DFT results

| Compound | Symmetry | System | Method | Remark | Result |
|---|---|---|---|---|---|
| thermal ALD of RhSi on Si-terminated MnP-type RhSi(011) (axes b < a < c) from [RhCl(CO)2]2, then SiH2Cl2 | - | doses: 10 Pa for 2 s then 100 Pa for 10 s, with 5 s purges | a mean-field microkinetic model on rev-vdW-DF2 (worse than guessing on published processes) | this model missed its lab check; growth from the precursor alone may be false; the model has no sink for the precursor's carbon, so any that stays limits growth; some by-products' volatility is assumed; saturation is unsure, as dense layers rebuild the surface; rests on which adsorbates are assumed to crowd each other; a dose's limit may be the assumed depth at some temperatures | lowest temperature of the ALD window (scanned from 50 to 400 °C) 175 °C |
| gaseous GaH3(SMe2) | - | name: (dimethyl sulfide)trihydridogallium | PBE0-D3(BJ)//ωB97X-D3(BJ) | not checked against measurements | vertical ionization energy 9.57 eV |
| aqueous Ge(OH)F2-OGe(OH)3 + HF + H3O⁺ reaction (Ge–O cleavage, GeO2 cluster model) | - | associative route in 1 M pre-associated etchant with 3 extra explicit solvent waters | ωB97M-V/C-PCM//B3LYP-D4 | this method missed its lab check | Gibbs energy of the product complex relative to the separated reactants (25 °C) 23.5 kJ/mol |
| c-indium oxide | - | pair made of a F interstitial defect and a H interstitial defect, charge +1, spin 1/2, about C1 symmetry, nucleus: In with 5 O at 2.10 to 2.21 Å and 1 F at 2.14 Å, 4.38 Å from the atom with the most spin | PBEsol on HSE06 geometries | the defect's images may have set the spin's place | quadrupole coupling eQVzz/h of ¹¹⁵In 226 MHz; net spin on the atom (in its Voronoi cell) 0.003 electrons |
| dissociative electron capture by Cr(PF3)3 in the gas phase giving Cr(PF3)2 + PF3⁻ | - | - | B2GP-PLYP-D3(BJ)//ωB97X-D3(BJ) | not checked against measurements; a ground state's spin is unsure; spin-contaminated | thermochemical threshold energy at 0 K 1.56 eV |
| interstitial H in amorphous In-Ga-Zn oxide (In:Ga:Zn = 2:1:3) | - | 162-atom sample no. 7 | r2SCAN + transition-state theory | a learned potential made the glass; not checked against measurements | ratio of the proton's diffusivity to the deuteron's (at 100 °C) 4.4; ratio of the proton's diffusivity to the deuteron's (at 200 °C) 2.7; ratio of the proton's diffusivity to the deuteron's (at 300 °C) 2.2; ratio of the proton's diffusivity to the deuteron's (at 400 °C) 1.9 |
| rhodium | Fm-3m | suspended (100)-oriented film, 0.76 nm in thickness,, 4-monolayer film, J ∥ [001], 300 K | PBEsol on rescaled r2SCAN geometries | not checked against measurements; functionals differ widely on its moments | ballistic conductance per width (Fermi level shifted by -0.2 eV) 22.0 G₀/nm; ballistic conductance per width (Fermi level shifted by -0.1 eV) 24.6 G₀/nm; ballistic conductance per width (Fermi level shifted by +0.1 eV) 19.8 G₀/nm; ballistic conductance per width (Fermi level shifted by +0.2 eV) 15.5 G₀/nm |
| gaseous AsHF⁺ | - | singlet, cation of: fluorohydridoarsenic | ωB97X-D3(BJ) | - | harmonic wavenumber (mode 1 of 3 in ascending order) 826 cm-1; harmonic wavenumber (mode 2 of 3 in ascending order) 890 cm-1; harmonic wavenumber (mode 3 of 3 in ascending order) 2238 cm-1 |
| tetragonal magnesium fluoride | - | substitutional Zn impurity at the Mg site | r2SCAN with HSE06 band edges + a polaron self-interaction correction | - | zero phonon line (electron capture at charge +1) 7.33 eV; relaxation energy (electron capture at charge +1) 1.76 eV; mean phonon energy (electron capture at charge +1) 67 meV; lower bound on the Huang Rhys factor (electron capture at charge +1) 26.3; classical barrier to nonradiative capture (electron capture at charge +1) 4.41 eV; emission width at 300 K (electron capture at charge +1) 0.87 eV |
| Si3Ge (P-4m2) with Bi on 2.08% of the Si sites (7.5×10²⁰ cm⁻³) | - | ordered alloy, periodic array of neutral dopants, site beside 2 Si and 2 Ge, at the undoped r2SCAN lattice, site symmetry mm2 | DFT (r2SCAN) | the same calculation in HSE06 missed its lab check; another form is close in energy, and other methods may prefer it | change from spin-orbit coupling in the optical effective mass (undoped host with as many electrons in rigid bands) 0.0 % |
| a-GaZnO_x (Ga:Zn = 2:1) | - | - | DFT (r2SCAN) | a learned potential made the glass; sensitive to soft modes | ionic part of the static dielectric constant 7.2 |
| hydroxylated α-cristobalite SiO2(101) (single silanols, 4.9 OH/nm²) | - | C atom (in C4H12NSi; bonded to 2 H, N and C; one of 2 alike) of the adsorbed product of the step O-H* + SiH2(NEt2)2 → O-SiH2(NEt2)* + HNEt2, adsorption density 0.61 nm⁻² | HSE06 ΔSCF on r2SCAN+rVV10 geometries | not checked against measurements; the product may have lower forms | core-level C 1s binding-energy shift (relative to C bonded to 2 H, N and C in gaseous SiH2(NEt2)2) 0.09 eV |
| N(CH3)2* + NH3* → HN(CH3)2* + NH2* step on the (100) surface of TiN with mixed N/Ti termination | - | - | harmonic transition-state theory on r2SCAN+rVV10//rev-vdW-DF2 | the same calculation in rev-vdW-DF2 missed its lab check on barriers; a lower minimum lies just before the saddle | log10 of the forward rate constant in s⁻¹ (200 °C, per site at unit coverages) 11.1; log10 of the forward rate constant in s⁻¹ (300 °C, per site at unit coverages) 11.4; log10 of the forward rate constant in s⁻¹ (400 °C, per site at unit coverages) 11.6 |
| atomic F adsorbed on Al-terminated RuAl(100) precovered with 11.2 F per nm² | - | in-plane cell area 1.07 nm² | rev-vdW-DF2 | this method missed its lab check on clean surfaces; the surface itself rearranges; the layer rearranges into a higher form than its reference, and a lower one may exist | adsorption energy (negative if bound) -5.03 eV; change in adsorption energy from the clean surface (positive if weaker) 0.90 eV |
| free-standing (-111) slab of monoclinic (P21/c) HfO2 with 6 cation layers | - | bare, doped with 1 Ta for Hf and 1 N for O per 44 Å² cell, dopants in the middle layers | one-shot HSE06 on r2SCAN+rVV10 orbitals and geometries | not checked against measurements; the k-mesh can miss a band edge | ionisation energy (face with the higher vacuum level) 7.60 eV; ionisation energy (face with the lower vacuum level) 7.45 eV; electron affinity (face with the higher vacuum level) 2.57 eV; electron affinity (face with the lower vacuum level) 2.41 eV; calculated band gap (counting any surface states) 5.03 eV |
| amorphous HfO2 with 6.7 OH per nm² | - | trichloro(cyclopentadienyl)hafnium adsorbed on a full inhibitor layer of (dimethylamino)trimethylsilane (bound by SiMe3(NMe2) + H* → SiC3H9* + C2H7N; 2.5 per nm²), less one molecule per cell,, 1.19 nm² cell | optB88-vdW//r2SCAN+rVV10 | not checked against measurements; includes a rearrangement of the surface; one patch of a glass that a learned potential made | molecular adsorption energy (negative if bound) -1.33 eV |
| alpha-AlF3 | R-3c | Zn on Al's site | r2SCAN with HSE06 band edges + a polaron self-interaction correction | this method missed its lab check on levels | zero phonon line (electron capture at charge 0) 6.38 eV; relaxation energy (electron capture at charge 0) 1.57 eV; mean phonon energy (electron capture at charge 0) 84 meV; lower bound on the Huang Rhys factor (electron capture at charge 0) 18.7; classical barrier to nonradiative capture (electron capture at charge 0) 3.68 eV; emission width at 300 K (electron capture at charge 0) 0.89 eV |
| NH2 + O → NH + OH reaction with all species adsorbed on Mo(111) | - | - | rev-vdW-DF2 | this method missed its lab check | activation barrier from the separately adsorbed reactants 0.78 eV |
| gas-phase dissociation Si(OMe)3(StBu)⁺ → Si(OMe)3⁺ + StBu | - | - | ωB97M-V//ωB97X-D3(BJ) | not checked against measurements | dissociation energy at 0 K 1.83 eV |
| atomic chlorine on the silicon-terminated (112) face of tetragonal MoSi2 precovered with fluorine at 9.7 atoms/nm² | - | in-plane cell area 1.24 nm² | rev-vdW-DF2 | this method missed its lab check on clean surfaces; the surface itself rearranges; the layer rearranges into a higher form than its reference, and a lower one may exist; may include a further rebuilding of the surface | adsorption energy (negative if bound) -2.91 eV; change in adsorption energy from the clean surface (positive if weaker) 0.87 eV |
| gas-phase reaction Hf(OiPr)4 → HfH(OiPr)3 + Me2CO | - | - | transition-state theory on ωB97M(2)//PBE0-D3(BJ) | not checked against measurements; the saddle lies below the separated products | log10 of the high-pressure rate constant in s⁻¹ (200 °C) -7.8; log10 of the high-pressure rate constant in s⁻¹ (300 °C) -4.2; log10 of the high-pressure rate constant in s⁻¹ (400 °C) -1.7 |
| one carbon atom introduced into the amorphous W2N structure | - | single cell, highest saddle point on the lowest-barrier percolation path, W neighbors at 1.92, 1.99 and 2.01 Å, no ZPE correction | RPBE on rescaled r2SCAN geometries | not checked against measurements; for H in metallic glasses such barriers are mostly above the measured ones; a learned potential made the glass | activation energy of permeation (per atom, from diamond) 1.79 eV |
| AuAl | P21/m | off-center Cl on Au's site, the 2e Au site whose nearest neighbor is Al at 2.59 Å, cell with β = 92° | DFT (r2SCAN) | - | relaxation volume (240-site supercell) 10.8 Å³; distance from the defect atom to the nearest Al atom 2.34 Å; displacement of the Cl defect atom from the center of its site 0.97 Å; Bader charge of the Cl defect atom -1.05 e |
| gas-phase dissociation Ni(CO)3(PMe3) → Ni(CO)2(PMe3) + CO | - | - | B2GP-PLYP-D3(BJ)//ωB97X-D3(BJ) | not checked against measurements | bond dissociation energy at 0 K 1.83 eV |